hexagonal Pt7Pd2 in P-62m; DFT (PBEsol); computed electronic band gap 0.00 eV
Li4Cu5 in I4/mmm; SG4; E_f 0.03 eV per atom
RbPuCO5 in P63/mmc; MACE-MPA-0 (machine-learned potential); volume 16.5 A^3/atom
trigonal RuCuF6 in P-31c, keeping the RuAgF6 lattice; DFT (PBEsol); magnetic moment 0.38 Bohr magnetons per atom
rhombohedral InGa6Sb5As2 in R3m, (0001) biaxial strain, ε = +3%; SOGGA; density of electronic states g(E) within roughly 0.4 eV on either side of the Fermi level 0.078 states/eV per atom
tetragonal Y5NiSe4 in I4/m, (001) biaxial strain, ε = +0.8%; DFT-LDA; density of electronic states g(E) within roughly 0.2 eV on either side of the Fermi level 0.719 states/eV per atom
cubic Cs2SnF6 (cesium hexafluorostannate(IV)) in Fm-3m; r2SCAN meta-GGA; E_f -3.00 eV per atom
trigonal YbCd2P2 in P-3m1; r2SCAN meta-GGA (remark: without LO-TO splitting); maximum zone-center phonon frequency (no LO-TO splitting) 252 1/cm